Simulation summary

Zr4Pd3Pt in Pm was studied in r²SCAN (remark: metallic, and in good metals electrons carry most of the heat), where its K/μ equals 4.22, its P-wave velocity V$_P$ equals 4.57 km/s, its transverse wave speed c$_T$ equals 1.94 km/s, its average sound velocity equals 2.19 km/s, its θ$_{Debye}$ equals 245 K and its minimum phonon thermal conductivity equals 0.66 W/m-K.

Ti4Fe3Cu in P4/mmm was studied in r²SCAN, where its EFG tensor eigenvalue V$_{zz}$ for Cu equals -1.78 ×10²¹ V/m², its asymmetry parameter of the electric field gradient at Cu equals 0.00, its magnitude of C$_Q$(Cu) equals 9.49 MHz and its highest Cu NQR frequency equals 4.74 MHz.

Within r²SCAN, F$_6$HTiTl in P1 is found to have an average volume of thallium atoms by Bader partitioning of 29.1 Å3, an average volume of titanium atoms by Bader partitioning of 6.7 Å3, an average volume of hydrogen atoms by Bader partitioning of 0.8 Å3 and an average volume of fluorine atoms by Bader partitioning of 15.9 Å3.

Within r²SCAN, B$_2$CoHf$_2$Ru$_5$ in P4/mbm is found to have an electronic density of states at the Fermi level N(E$_F$) of 0.40 per eV per atom.

C12H12GdNaO12 in C2221 was studied in r2SCAN+rVV10, where its effective mass of electrons along the crystallographic c axis equals 1.8 m₀ and its electron effective mass along a equals 3.3 m₀.

AlCsF$_6$Tl$_2$ in R$\bar{3}$m was studied in r²SCAN, where its V/N equals 20 Å³/atom.

Within r2SCAN shifted to the HSE06 gap+SOC, AsAtLi$_6$S$_5$ in P1 is found to have a refractive index n at 27° from [010] (λ = 589 nm) of 2.14, a principal index of refraction at λ = 589 nm with vibration direction 13° from c of 2.15 and a real part of the refractive index at 589 nm with the electric field 29° off the a axis of 2.16.

Within r²SCAN, BNi$_2$ in Pnma is found to have an EFG tensor eigenvalue V$_{zz}$ for B of 0.38 ×10²¹ V/m², an asymmetry parameter of the electric field gradient at B of 0.96, a magnitude of C$_Q$(B) of 0.377 MHz and a highest B NQR frequency of 0.216 MHz.

GaHfO$_6$Sb in P4$_2$nm was studied in r²SCAN, where its bulk elastic modulus equals 216 GPa.

Within r²SCAN, MoNi2Zn in P4/mmm is found to have a G of 98.8 GPa, a Young's modulus of 256 GPa, a Poisson's ratio ν of 0.30, a density ρ of 9.47 g cm⁻³, a bulk modulus of 208 GPa and a universal anisotropy index (5G_V/G$_R$ + K$_V$/K$_R$ − 6) of 0.91.

Ti3ZnIn in C2/m was studied in r²SCAN, where its C46 equals 41.2 GPa.

Within r²SCAN, TiVGeC in P-6m2 is found to have a V/N of 12 Å³/atom.

Na$_2$S$_4$O$_6$·2H$_2$O in C2 was studied in r²SCAN, where its bulk elastic modulus equals 19 GPa.

Within r²SCAN, Sr2Ag3Au2 in C2/m is found to have a bulk elastic modulus of 59 GPa.

LaPdAuSn in P-3m1 was studied in r²SCAN, where its real permittivity ε′ at 633 nm equals 3.1 and its imaginary permittivity ε″ at 633 nm equals 10.

Within r²SCAN, AsPd in Pnma is found to have a calculated electronic band gap of 0.0 eV.

Bi$_2$Cs$_3$LaTe$_6$ in C2/m was studied in r2SCAN+rVV10, where its number of electrons in occupied 5p states per Cs atom equals 6.0, its centroid of the occupied Cs 5p PDOS (E$_{VBM}$ = 0) equals -8.32 eV, its number of electrons in occupied 5d states per La atom equals 1.8, its number of electrons in occupied 4f states per La atom equals 0.2, its centroid of the occupied La 4f PDOS (E$_{VBM}$ = 0) equals -0.46 eV and its number of electrons in occupied 6s states per Bi atom equals 2.0.

Within r²SCAN, F$_8$HgLi$_2$Pb in C2/m is found to have an energy offset between the first and second valence bands of 0.98 eV.

Within r²SCAN, O$_{24}$PSi$_5$YZr$_5$ in C222 is found to have a CBM effective mass of 8.20 m₀.

C$_{18}$H$_{18}$Cl$_2$F$_4$N$_2$Pd in P$\bar{1}$ was studied in r2SCAN+rVV10 shifted to the HSE06 gap, where its n(0) equals 1.75, its ε$_∞$ equals 3.05, its real refractive index (589 nm) equals 1.79, its static electronic birefringence equals 0.179, its birefringence at 589 nm equals 0.199 and its Abbe number equals 25.

Within r2SCAN+rVV10, Cm$_2$TeS$_2$ in P$\bar{3}$m1 is found to have a mean atomic basin volume of curium from Bader analysis of 20.6 Å3, an average volume of tellurium atoms by Bader partitioning of 41.4 Å3 and an average volume of sulfur atoms by Bader partitioning of 27.6 Å3.

CsCaH2F in P4/mmm was studied in r2SCAN shifted to the HSE06 gap, where its refractive index for 589 nm light polarised normal to the c axis equals 1.72 and its refractive index at 589 nm for light polarized along c equals 1.71.

Within r²SCAN, Ni$_2$Pt$_3$Sr in P6/mmm is found to have a reflectance at 450 nm of 60 %, a reflectance at 550 nm of 67 %, a reflectance at 633 nm of 67 % and a reflectance at 650 nm of 66 %.

InRhY$_2$ in P4/mmm was studied in r²SCAN, where its bare conduction-electron plasma energy E$_p$ equals 4.22 eV, its lowest principal unscreened plasma frequency equals 2.84 eV, its lowest plasmon energy ħω_pl equals 12.30 eV, its percentage of solar radiation absorbed by an opaque slab equals 44 %, its fraction of daylight transmitted by a 10-nm-thick film equals 31 % and its width of the hyperbolic region equals 0.00 eV.

Within r²SCAN, In$_3$Mg$_3$PtRh$_2$ in P$\bar{6}$2m is found to have an avg. Bader charge (Mg) of 1.58 e, an avg. Bader charge (Rh) of -1.31 e, an avg. Bader charge (Pt) of -2.30 e and an avg. Bader charge (In) of 0.06 e.

Within r²SCAN, Cs$_3$F$_9$In$_2$ in P$\bar{3}$m1 is found to have a minimum indium–fluorine bond distance d$_{min}$ of 2.02 Å and a minimum cesium–fluorine bond distance d$_{min}$ of 3.04 Å.

Within r²SCAN, Ga$_4$NbV$_2$ in I4/mmm is found to have a closest Ga–Ga contact distance of 2.53 Å, a closest V–V contact distance of 2.58 Å and a minimum niobium–gallium bond distance d$_{min}$ of 2.72 Å.

Within r²SCAN, CoIrY$_4$ in C2/c is found to have a bare plasma frequency ω$_{pl}$ of 1.87 eV, a Fermi-surface rms average of v$_F$ of 2.49 ×10⁵ m/s, a ρλ of 38.6 ×10⁻¹⁶ Ω m², a minimum plasma frequency of 1.47 eV, a largest principal value of ω$_p$ of 2.18 eV and a figure of merit ρλ along the optimal transport axis of 30.0 ×10⁻¹⁶ Ω m².

CoN$_2$Sr$_2$ in I4/mmm was studied in r²SCAN, where its avg. Bader charge (Sr) equals 1.46 e, its avg. Bader charge (Co) equals 0.40 e and its avg. Bader charge (N) equals -1.66 e.

bismuthinite (Bi$_2$S$_3$) in Pnma was studied in r2SCAN+rVV10, where its effective mass of electrons in the layer plane equals 0.69 m₀, its DOS effective mass m$_d$* of the conduction band equals 0.79 m₀, its effective DOS N$_c$ (T = 300 K) equals 1.8e+19 per cm³, its energy separation to the next conduction band equals 0.19 eV, its m$_h$* equals 1.4 m₀ and its effective hole mass in the layer plane equals 1.2 m₀.

AuCu$_5$ in P4/mmm was studied in r²SCAN, where its imaginary part of the dielectric constant due to interband transitions at 0.5 eV equals 39, its imaginary part of the dielectric constant due to interband transitions at 0.75 eV equals 28, its imaginary part of the dielectric constant due to interband transitions at 1 eV equals 12, its imaginary part of the dielectric constant due to interband transitions at 1.25 eV equals 4.6, its imaginary part of the dielectric constant due to interband transitions at 1.5 eV equals 2.6 and its imaginary part of the dielectric constant due to interband transitions at 2 eV equals 8.6.

Within r²SCAN, Ag$_3$AuLa$_2$ in Pmm2 is found to have a closest Ag–Ag contact distance of 2.74 Å, a minimum silver–gold bond distance d$_{min}$ of 2.78 Å and a minimum lanthanum–gold bond distance d$_{min}$ of 3.27 Å.